Relaxed structures from a DFT study of Sn(NMe2)4 adsorbed on bare Cu2O(111)

They can include metastable forms and reference structures, such as a clean host or a free molecule. Learned potentials proposed many of the starting structures, and made any amorphous part.

A slab (C8Cu64H24N4O32Sn), relaxed in r2SCAN+rVV10 with the first 48 atoms held:
133
Lattice="11.9648 0 0 -5.9824 10.3618 0 0 0 33" pbc="T T F"
O 3.5 1.739 5
O 9.482 1.739 5
O 0.509 6.92 5
O 6.491 6.92 5
Cu -1.04 2.603 5.627
Cu 4.942 2.603 5.627
Cu -4.031 7.784 5.627
Cu 1.951 7.784 5.627
Cu 3.378 0.077 5.687
Cu 9.361 0.077 5.687
Cu 2.124 2.662 5.716
Cu 8.107 2.662 5.716
Cu 0.387 5.258 5.687
Cu 6.369 5.258 5.687
Cu -0.867 7.843 5.716
Cu 5.116 7.843 5.716
O 0.505 3.472 6.111
O 6.487 3.472 6.111
O -2.486 8.653 6.111
O 3.496 8.653 6.111
Cu -2.011 4.684 6.224
Cu 3.971 4.684 6.224
Cu -5.002 9.865 6.224
Cu 0.98 9.865 6.224
O -0.15 0.395 7.472
O 5.833 0.395 7.472
O -3.141 5.576 7.472
O 2.841 5.576 7.472
Cu 0.05 3.676 7.914
Cu 6.032 3.676 7.914
Cu -2.941 8.857 7.914
Cu 3.041 8.857 7.914
Cu 1.334 1.229 8.211
Cu 4.325 1.218 8.158
Cu 7.316 1.229 8.211
Cu 10.307 1.218 8.158
Cu -1.658 6.41 8.211
Cu 1.334 6.399 8.158
Cu 4.325 6.41 8.211
Cu 7.316 6.399 8.158
Cu 2.772 3.872 8.253
Cu 8.754 3.872 8.253
Cu -0.219 9.053 8.253
Cu 5.763 9.053 8.253
O 2.842 2.11 8.836
O 8.824 2.11 8.836
O -0.149 7.291 8.836
O 5.833 7.291 8.836
O -3.283 8.988 9.743
O 2.697 9.188 9.721
O -0.144 3.722 9.761
O 5.697 3.796 9.75
Cu 7.266 4.641 10.291
Cu 1.294 4.756 10.327
Cu -1.631 4.594 10.433
Cu 4.243 4.769 10.365
Cu -3.181 7.242 10.374
Cu 2.71 7.475 10.428
Cu -0.189 2.026 10.52
Cu 5.676 2.097 10.5
Cu -4.76 9.819 10.522
Cu -1.79 9.818 10.491
Cu 4.218 9.938 10.484
Cu 1.182 9.967 10.459
Cu 8.726 2.255 10.647
Cu 2.801 1.895 10.659
Cu -0.225 7.152 10.654
Cu 5.64 7.241 10.651
O -3.157 5.479 10.955
O 2.766 5.719 10.97
O 5.649 0.378 11.205
O 11.713 0.324 11.266
O 2.814 1.682 12.495
O 8.622 2.424 12.469
Cu 2.608 4.689 12.543
O -0.229 7.026 12.482
O 5.393 7.221 12.473
Cu 7.809 5.601 12.559
Cu 8.565 0.582 12.659
Cu 1.186 8.188 12.703
Cu 3.922 8.298 12.699
Cu -1.604 3.008 12.754
Cu 0.003 5.234 12.84
Cu -1.887 7.804 12.773
Cu -3.261 10.244 12.846
Cu 7.014 3.223 12.9
Cu 7.063 7.904 12.867
Cu 5.928 0.191 13.03
Cu 1.345 2.681 12.953
Cu 4.176 2.832 12.955
Cu 5.415 5.46 12.992
Cu 11.203 0.235 13.057
O -3.359 8.567 13.497
O 2.519 9.235 13.458
O -0.079 3.581 13.553
O 5.495 3.81 13.693
N 10.775 0.043 14.918
H -0.003 8.242 14.915
N 0.254 10.357 14.904
H 9.262 2.872 14.99
H 4.828 8.268 14.97
H 2.005 7.316 15.128
H 6.41 9.049 15.17
H 4.554 1.21 15.315
H -0.757 2.094 15.304
H -1.471 9.167 15.251
Sn 2.517 10.287 15.34
H 6.098 2.07 15.36
C -0.388 9.129 15.422
C 5.344 9.122 15.417
H 0.585 0.984 15.567
C 5.609 1.13 15.608
C -0.5 1.108 15.679
H 7.85 3.495 15.853
C 8.786 2.922 15.974
H 3.3 6.793 16.21
C 2.352 7.355 16.164
N 8.565 1.605 16.524
H -0.198 9.018 16.496
H 5.244 9.053 16.505
H 9.449 3.51 16.627
N 2.511 8.717 16.62
H 5.638 0.98 16.692
H 11.216 1.052 16.745
H 1.62 6.809 16.777
C 7.875 1.668 17.795
H 7.006 2.342 17.767
C 3.093 8.787 17.942
H 3.984 8.144 18.028
H 7.524 0.685 18.111
H 3.398 9.805 18.189
H 8.553 2.047 18.576
H 2.382 8.452 18.712

A slab (C8Cu64H24N4O32Sn), relaxed in r2SCAN+rVV10 with the first 48 atoms held:
133
Lattice="11.9648 0 0 -5.9824 10.3618 0 0 0 33" pbc="T T F"
O 3.5 1.739 5
O 9.482 1.739 5
O 0.509 6.92 5
O 6.491 6.92 5
Cu -1.04 2.603 5.627
Cu 4.942 2.603 5.627
Cu -4.031 7.784 5.627
Cu 1.951 7.784 5.627
Cu 3.378 0.077 5.687
Cu 9.361 0.077 5.687
Cu 2.124 2.662 5.716
Cu 8.107 2.662 5.716
Cu 0.387 5.258 5.687
Cu 6.369 5.258 5.687
Cu -0.867 7.843 5.716
Cu 5.116 7.843 5.716
O 0.505 3.472 6.111
O 6.487 3.472 6.111
O -2.486 8.653 6.111
O 3.496 8.653 6.111
Cu -2.011 4.684 6.224
Cu 3.971 4.684 6.224
Cu -5.002 9.865 6.224
Cu 0.98 9.865 6.224
O -0.15 0.395 7.472
O 5.833 0.395 7.472
O -3.141 5.576 7.472
O 2.841 5.576 7.472
Cu 0.05 3.676 7.914
Cu 6.032 3.676 7.914
Cu -2.941 8.857 7.914
Cu 3.041 8.857 7.914
Cu 1.334 1.229 8.211
Cu 4.325 1.218 8.158
Cu 7.316 1.229 8.211
Cu 10.307 1.218 8.158
Cu -1.658 6.41 8.211
Cu 1.334 6.399 8.158
Cu 4.325 6.41 8.211
Cu 7.316 6.399 8.158
Cu 2.772 3.872 8.253
Cu 8.754 3.872 8.253
Cu -0.219 9.053 8.253
Cu 5.763 9.053 8.253
O 2.842 2.11 8.836
O 8.824 2.11 8.836
O -0.149 7.291 8.836
O 5.833 7.291 8.836
O 2.771 9.159 9.736
O -0.239 3.713 9.758
O 5.757 3.857 9.751
O -3.257 8.903 9.751
Cu 1.244 4.682 10.333
Cu 4.257 4.764 10.356
Cu -3.211 7.173 10.438
Cu 2.777 7.428 10.394
Cu -1.766 9.811 10.398
Cu 1.243 9.974 10.402
Cu -0.211 2.019 10.54
Cu 5.739 2.141 10.451
Cu -1.699 4.586 10.506
Cu 7.264 4.645 10.501
Cu -4.725 9.79 10.48
Cu 4.284 9.895 10.532
Cu -0.068 7.124 10.645
Cu 5.663 7.197 10.648
Cu 2.826 2 10.652
Cu 8.741 2.112 10.664
O 2.726 5.661 10.908
O 5.668 0.395 11.056
O 8.781 5.47 11.193
O 11.783 0.308 11.281
O 2.838 1.838 12.477
O 8.636 2.142 12.497
O 0.023 6.985 12.469
O 5.551 7.138 12.477
Cu 2.747 4.77 12.578
Cu 7.244 7.893 12.609
Cu -3.131 10.359 12.585
Cu -1.541 7.939 12.701
Cu 10.281 2.912 12.822
Cu 0.067 5.173 12.831
Cu 4.069 8.186 12.789
Cu -0.041 10.112 12.818
Cu 8.553 0.351 12.902
Cu 1.311 2.776 12.897
Cu 7.042 2.969 12.876
Cu 5.456 5.351 12.9
Cu 1.385 8.106 12.945
Cu 4.247 2.883 12.984
Cu -3.13 5.816 13.009
Cu -5.703 10.275 13.042
O -3.137 8.654 13.317
O -0.167 3.54 13.575
O 2.73 9.075 13.625
O 5.635 3.746 13.702
H 3.946 0.522 14.616
H -0.526 9.9 14.616
N -3.1 6.199 14.889
N -5.294 9.923 14.892
H -1.076 6.857 15.027
H 2.043 1.194 15.092
H -1.305 5.104 15.171
H 7.049 5.119 15.171
H 5.066 8.554 15.166
H 8.524 4.169 15.333
Sn -3.719 8.329 15.347
C -1.371 10.329 15.28
H 4.622 10.253 15.329
H 0.359 1.583 15.448
C -1.726 6.08 15.435
C 5.405 9.52 15.545
C 1.131 0.813 15.553
C 8.07 5.143 15.552
H 5.125 0.688 15.928
N -2.051 9.331 16.032
H -1.742 6.166 16.528
H 6.009 6.469 16.468
H 1.318 0.65 16.621
H 8.064 5.282 16.638
H 5.53 9.454 16.629
H -0.304 8.351 16.746
C -1.232 8.814 17.112
N -4.496 7.816 17.203
C 6.283 6.999 17.379
H 5.41 7.598 17.679
H -1.777 8.065 17.687
H -0.947 9.624 17.797
H -3.532 9.439 18.142
H 6.441 6.247 18.167
C -4.348 8.738 18.312
H -5.264 9.325 18.5
H -4.131 8.186 19.239
